First-principles data

bare GaN(10-10), C atom (bonded to 2 F and C, and to N of the surface; one of 2 alike) of intact adsorbed hexafluorobutadiene, coverage 1.01 per nm² by PBEsol ΔSCF on r2SCAN+rVV10 geometries (remark: its lab check passed, but had no case like this) → binding energy E_b of the carbon 1s level with respect to the vacuum level of the surface without adsorbates (calibrated to one measured line) 294.45 eV